When dissociative electron capture by gaseous CClBr<sub>2</sub>I to give CClBrI + Br⁻ is calculated with r2SCAN-D4//ωB97X-D3(BJ) (remark: not checked against measurements), the 0 K thermochemical limit for the reaction is -1.27 eV.

We ran B3LYP-D4/C-PCM on the intermediate in the aqueous cleavage of the Ga-O bond of [Ga(OH)3-OSi(OH)3]⁻ (a cluster model of a silicate of Ga) by F⁻ (3 further explicit waters, etchant at 1 mol/L, a path on which the metal first binds the new group; at this point: with the bond whole and a new group other than water on the metal) (remark: continuum solvation is poor at so high a charge) and found that its gallium–oxygen separation along the bond to the leaving group is 1.912 Å, its gallium–fluorine distance in the new bond is 2.075 Å and its angle of the new bond relative to the bond to the leaving group is 89 degrees.

We ran PBE0-D3(BJ)//ωB97X-D3(BJ) on the gas-phase ion-pair formation e⁻ + Si(nBu)F3 → Si(nBu)F2⁺ + F⁻ + e⁻ (remark: not checked against measurements) and found that its 0 K thermochemical limit for the reaction is 10.53 eV.

When the reaction CH3CH2I* → CH2CH2I* + H* on Ru(0001) precovered with 1.9 (EtCp) per nm² (1.59 nm² cell) is calculated with RPBE//rev-vdW-DF2 (remark: any barrier to entering the layer is left out; the saddle is mainly another motion than the bond's breaking; a reactant or product has no intact minimum; further bonds break past the saddle), the energy of the activated complex relative to the reactant in the gas phase is 0.03 eV.

We ran RPBE//r2SCAN+rVV10 on the reaction O-H* + HfCl4 → O-HfCl3* + HCl (first ligand exchange) on AlN(10-10), outermost Al atoms each bonded to one OH, outermost N atoms each bonded to one H (slab model with a 0.93 nm² lateral cell) (remark: r2SCAN+rVV10 missed its lab check on barriers; a lower path may exist) and found that its activation energy from the adsorbed state is 0.98 eV and its TS energy vs. separated reactants is 0.37 eV.

When the gas-phase dissociation CoO(OH)⁺ → Co(OH) + O⁺ is calculated with ωB97M-V//ωB97X-D3(BJ) (remark: not checked against measurements; a ground state's spin is unsure; spin-contaminated), the reaction energy for dissociation at 0 K is 7.45 eV.

We ran r2SCAN+rVV10 on wurtzite GaN with Mg on 6.25% of the cation sites and W on 2.08% of the cation sites (stress-free, one quasi-random Ga44Mg3WN48 cell) and found that its average Bader charge of Ga is 1.66 e, its average Bader charge of Mg is 1.70 e, its average Bader charge of W is 2.49 e and its average Bader charge of N is -1.68 e.

When the homogeneous gas reaction RuO<sub>4</sub> + SiH<sub>2</sub>Cl<sub>2</sub> → RuO<sub>3</sub>(SiH<sub>2</sub>ClO)Cl (addition route) is calculated with ωB97M-V//ωB97X-D3(BJ) (remark: not checked against measurements; a species has a lower, rearranged form), the ΔH<sub>rxn</sub> at 298 K is 84.9 kJ mol⁻¹, the ΔG<sub>rxn</sub> (100 °C, 1 bar) is 137.5 kJ mol⁻¹, the ΔG<sub>rxn</sub> (200 °C, 1 bar) is 152.4 kJ mol⁻¹, the ΔG<sub>rxn</sub> (300 °C, 1 bar) is 167.1 kJ mol⁻¹ and the ΔG<sub>rxn</sub> (400 °C, 1 bar) is 181.8 kJ mol⁻¹.

When one CH4 molecule in Si<sub>4</sub>O<sub>5</sub>N<sub>2</sub> (amorphous) (lowest-energy interstitial site of one cell, centre 2.53 Å from the nearest pristine host atom, shortest contact with the host H···O 2.20 Å, static configuration) is calculated with r2SCAN+rVV10 (remark: a learned potential made the glass), the guest harm. vib. freq. (7th highest, glass fixed) is 1330 cm-1, the guest harm. vib. freq. (8th highest, glass fixed) is 1320 cm-1, the guest harm. vib. freq. (9th highest, glass fixed) is 1310 cm-1, the guest harm. vib. freq. (10th highest, glass fixed) is 370 cm-1, the guest harm. vib. freq. (11th highest, glass fixed) is 310 cm-1 and the guest harm. vib. freq. (12th highest, glass fixed) is 280 cm-1.

We ran DFT-r2SCAN on AlN (wurtzite), Mg content 16.7% and Zr content 16.7% of cation sites ((0001) thin film under -3% biaxial strain, one quasirandom Al<sub>32</sub>Mg<sub>8</sub>Zr<sub>8</sub>N<sub>48</sub> supercell) (remark: not checked against measurements) and found that its piezoelectrically stiffened longitudinal sound velocity along the c axis is 9.31 km/s.

When adsorbed CF<sub>3</sub> on TMS-capped α-cristobalite SiO<sub>2</sub>(101), 2.4 O-TMS/nm² and 2.4 OH/nm² (intact molecule, surface coverage 0.61 nm^-2) is calculated with ωB97M-V//r2SCAN+rVV10 (remark: not checked against measurements; one of several forms of this termination; at best metastable, as a reacted form is lower in r2SCAN+rVV10), the E<sub>slab</sub>+ads − E<sub>slab</sub> − E<sub>ads</sub>,free is -0.29 eV.

When an ordered monolayer of the phosphonic acid C18H39O3P (R-PO(OH)2 → RPO3H* + ½ H2, R = octadecyl) on clean tantalum (110) surface (molecular coverage 5.21 nm⁻², 2 per periodic cell) is calculated with optB88-vdW on rev-vdW-DF2 geometries (remark: not checked against measurements; noisy by about 0.05 eV), the work function Φ of the uncoated substrate is 4.99 eV.

When dissociation of adsorbed CH<sub>2</sub>NH into adsorbed CH<sub>2</sub>N and an adsorbed H atom on Al-terminated γ-TiAl(110) is calculated with r2SCAN+rVV10//rev-vdW-DF2 (remark: not checked against measurements; the slab's lower magnetic state isn't used), the reaction energy at infinite separation of the adsorbed species is -1.05 eV.

When one Ne atom in a-BN (sp²) is calculated with transition-state theory on r2SCAN+rVV10 (remark: not checked against measurements; the glass is a bond-switching model; uncertain by an order of magnitude or more; a real film may be far more permeable), the dilute-gas permeability at 25 °C (log10 of the value in mol/(m s Pa), median of 5 cells) is -40.8, the dilute-gas permeability at 200 °C (log10 of the value in mol/(m s Pa), median of 5 cells) is -30.9 and the dilute-gas permeability at 400 °C (log10 of the value in mol/(m s Pa), median of 5 cells) is -25.9.

When a short-circuited VN(111)/AlN(0001)/VN(111) capacitor with a wurtzite film and N-terminated electrodes (8 cation layers, mismatch taken up by straining the rock-salt VN, abrupt interfaces, no domain walls) is calculated with LDA on r2SCAN+rVV10 geometries (remark: the same calculation in r2SCAN+rVV10 missed its lab check; the electrode is strained by up to 5.6%; an electrode reconstructed; includes any change in the interface's bonding), the switching-induced shift of the electron injection barrier (P away from minus toward the electrode) is -0.48 eV.

When the initial uptake of tricarbonyl(trimethylenemethane)ruthenium after the inhibitor aniline (100 Pa; a layer with a one-molecule gap in each cell wherever it stays) on clean Ru(0001) slab relative to AlN(0001) with NH<sub>3</sub> on one quarter of the topmost Al atoms and NH<sub>2</sub> on all the others (precursor partial pressure 10 Pa) is calculated with transition-state theory on r2SCAN+rVV10 (no better than guessing on published processes) (remark: this method missed its lab check on sticking probabilities; first steps on ideal surfaces, not a film's selectivity; this approach missed its lab check on selectivity; uptake on AlN may be too low; uptake on Ru(0001) may be too high), the log10 of the uptake selectivity for Ru(0001) over AlN (ratio of rates) at 150 °C is 19.8, the log10 of the uptake selectivity for Ru(0001) over AlN (ratio of rates) at 250 °C is 16.8 and the log10 of the uptake selectivity for Ru(0001) over AlN (ratio of rates) at 350 °C is 14.6.

We ran DFT-PBEsol on As substituting for Si at the Σ7 (321)[-111] symmetric tilt grain boundary in diamond-cubic Si (charge state +1, one solute atom per 1.66 nm²) (remark: not checked against measurements; no finite-size charge correction) and found that its impurity segregation energy from substitutional solution in bulk silicon, energetically most favourable site (negative if bound) is -0.28 eV.

We ran LAK on r2SCAN geometries on an O atom (bonded to 2 In and 2 Zn; 2.81 Å from the defect) at interstitial H (charge +1; as a hydroxyl; nearest metals Zn at 2.2 Å, Zn at 2.4 Å, Zn at 2.7 Å, In at 2.7 Å and In at 2.9 Å) in a-InGaZnO<sub>4</sub> (remark: such values missed their lab check; a learned potential made the glass) and found that its ¹⁷O quadrupole coupling C_Q (eQV_zz/h) is -2.32 MHz.

When the dissociation of adsorbed Si<sub>2</sub>H<sub>6</sub> into adsorbed SiH<sub>3</sub>SiH<sub>2</sub> and H on the Co/Si-terminated CoSi<sub>2</sub>(110) surface is calculated with RPBE//rev-vdW-DF2 (remark: it probably has a faster way to split; no saddle was found on the path; a reactant or product has no intact minimum; further bonds break past the saddle), the maximum energy along the proposed reaction path, relative to the gas-phase reactant is 0.14 eV.

We ran r2SCAN ΔSCF on a pair made of a carbon-on-oxygen substitution and an oxygen-site vacancy in ordered Hf<sub>0.5</sub>Zr<sub>0.5</sub>O<sub>2</sub> (Pc, No. 7) (polar orthorhombic phase, Hf and Zr in alternate (001) planes, charge -2, on the O site with 2 Hf at 2.13 to 2.25 Å and 2 Zr at 2.13 to 2.26 Å and the O site with 2 Hf at 2.12 to 2.24 Å and 2 Zr at 2.15 to 2.26 Å, atom: C with 2 Zr at 2.09 to 2.10 Å, 2 Hf at 2.12 to 2.19 Å and 2 O at 2.65 to 2.70 Å, part of the defect) (remark: such values missed their lab check) and found that its C 1s core-level binding energy shift relative to substitutional C on the O site in charge state -2 is 0.10 eV, its initial-state C 1s binding-energy shift with respect to the C_O defect with charge -2 is 0.15 eV and its core-hole screening contribution to the C 1s binding-energy shift with respect to substitutional C_O with charge -2 is -0.05 eV.

We ran harmonic transition-state theory on rev-vdW-DF2 on the CHC(CF<sub>3</sub>)O + O → CC(CF<sub>3</sub>)O + OH reaction with all species adsorbed on Ir(111) (remark: this method missed its lab check on barriers) and found that its log10(k<sub>f</sub>/s⁻¹) at 200 °C, per site at unit coverages is -1.2, its log10(k<sub>f</sub>/s⁻¹) at 300 °C, per site at unit coverages is 1.3, its log10(k<sub>f</sub>/s⁻¹) at 400 °C, per site at unit coverages is 3.1 and its common logarithm of the rate constant of the back reaction in s⁻¹ per site, at 300 °C and unit coverages is 4.0.

We ran B2GP-PLYP-D3(BJ)//ωB97X-D3(BJ) on the dissociative (e,2e) reaction of gas-phase RhHCl leading to neutral RhH and the Cl⁺ ion (remark: not checked against measurements) and found that its 0 K thermochemical limit for the reaction is 16.05 eV.

We ran DFT-HSE06 on substitutional defect Br_S in an unsupported GaS sheet one monolayer thick and found that its lowest-energy charge state for a mid-gap Fermi level is 1 e, its q<sub>max</sub> (stable charge states) is 1 e and its minimum stable charge state is -1 e.

We ran r2SCAN+rVV10 on a C atom (bonded to 2 H, C and S) of intact adsorbed BuSH on clean (001) face of TiSi<sub>2</sub> in the C54 structure (surface concentration Γ = 0.64 nm⁻²) (remark: the thin slab distorts; the surface is metastable, as it has a lower form) and found that its C–H bond length is 1.09 Å, its r(C-C) is 1.52 Å, its C–S bond length is 1.84 Å and its height above the topmost non-hydrogen atom of the adsorbate-free surface is 3.4 Å.

We ran DLPNO-CCSD(T)/CBS//B3LYP-D4 plus ωB97M-V/SMD solvation with no outer waters and a literature proton hydration energy on the aqueous deprotonation with ligand loss [YCl<sub>2</sub>(H<sub>2</sub>O)<sub>6</sub>]⁺ → [YCl<sub>2</sub>(OH)(H<sub>2</sub>O)<sub>4</sub>] + H<sub>2</sub>O + H⁺ (remark: the same calculation in ωB97M-V/SMD missed its lab check; the method's mean absolute error on like measurements is 4.4 log units) and found that its dissociation constant (pKa, 25 °C) is 9.3.

When Ag on Si's site in 4H-SiC (P63mc) (on the hexagonal site of Si, net spin 2 μB at charge +1 and 3 μB at charge 0) is calculated with DFT-HSE06, the total mass-weighted distortion ΔQ (+1/0) is 0.60 amu^½ Å and the largest atomic displacement between the +1 and 0 charge states is 0.04 Å.

When TiCuGe (Pnma, No. 62) (DFT-r2SCAN optimised structure, b<sub>0</sub> < a<sub>0</sub> < c<sub>0</sub>) is calculated with r2SCAN+SOC + Boltzmann transport with a constant mean free path (remark: the same calculation in r2SCAN missed its lab check), the single-band carrier concentration at 295 K from the absolute value of the mean R<sub>H</sub> is 2.80 ×10²² cm⁻³ and the ratio of Hall mobility to mean free path (in nm) at 295 K is 1.14 cm² V⁻¹ s⁻¹.

When the gas-phase dissociation PH2(SMe)⁻ → PH(SMe)⁻ + H is calculated with ωB97M-V//ωB97X-D3(BJ) (remark: not checked against measurements; the ion is at best metastable), the reaction energy for dissociation at 0 K is 1.63 eV.

We ran DFT-r2SCAN on an O atom (neighbours In at 2.14 Å (which has 5 O), In at 2.18 Å (5 O), In at 2.28 Å (6 O), In at 2.33 Å (6 O); 2.43 Å from the defect) at interstitial H (charge -1; as H on metal; nearest metals In at 1.9 Å, In at 1.9 Å, In at 2.1 Å, In at 3.0 Å and In at 3.2 Å) in amorphous indium-zinc oxide (5:1 In:Zn) (remark: not checked against measurements; a learned potential made the glass; usually not the lowest form at this charge; without the cell's charged background, about 0.2 eV higher per unit of positive charge; with the core hole its sign may differ) and found that its initial-state O 1s binding energy relative to the average for oxygen in the defect-free film is 0.31 eV and its change in the atom's initial-state O 1s binding energy on introducing the defect is -0.31 eV.

We ran r2SCAN+rVV10 on vacancy-compensated Mg-doped Pca2₁ ZrO<sub>2</sub>, Mg on 3.12% of cation sites and vacancies on 1.56% of O sites (+2% biaxially strained (001) film, disorder represented by a single Zr<sub>31</sub>MgO<sub>63</sub> SQS, concerted polarization flip along the tetragonal pathway) (remark: not checked against measurements; the tetragonal structure is no minimum here, so the path may pass by others) and found that its E<sub>reversed</sub> − E<sub>initial</sub> (dopants fixed in place) is 7.4 meV per formula unit and its switched charge density along c divided by two (P<sub>s</sub>) is 41.7 μC/cm2.

We ran rev-vdW-DF2 on CF<sub>3</sub> on O-precovered Rh(111) (6.0 O/nm²) (slab area 1.01 × 10⁻¹⁴ cm² per cell) (remark: this method missed its lab check on clean surfaces) and found that its reaction energy to form it from the gases HF, CH<sub>4</sub> and H<sub>2</sub> is 2.23 eV and its change in adsorbate binding energy from the clean surface (positive = weakened, negative = strengthened) is 0.13 eV.

We ran HSE06-D3(BJ)//r2SCAN+rVV10 on an inhibitor layer of (dimethylamino)trimethylsilane (bound by SiMe3(NMe2) + H* → SiC3H9* + C2H7N) on Cu2O(100) with 5.6 bridging OH per nm² (a model of copper's native oxide) (1.43 nm² cell) (remark: r2SCAN+rVV10 missed its lab check on layers' densities and losses) and found that its number of molecules per unit area at saturation (until sites run out or further molecules gain over 0.5 eV less than the first) is 2.8 molecules per nm².